| Crystal | Space group | Functional | Result |
|---|---|---|---|
| CuAgAl₂ | Cmcm | DFT (r2SCAN) | ε″ (interband, 0.5 eV) 50; ε″ (interband, 0.75 eV) 39; ε″ (interband, 1 eV) 53; ε″ (interband, 1.25 eV) 59; ε″ (interband, 1.5 eV) 54; ε″ (interband, 2 eV) 43 |
| La₂Au₄GeBi | P-3m1 | DFT (r2SCAN) | La-5d N(EF) per eV per La atom 0.58; La-4f N(EF) per eV per La atom 0.071; Au-5d N(EF) per eV per Au atom 0.087; Ge-4s N(EF) per eV per Ge atom 0.029; Ge-4p N(EF) per eV per Ge atom 0.66; Bi-6s N(EF) per eV per Bi atom 0.023 |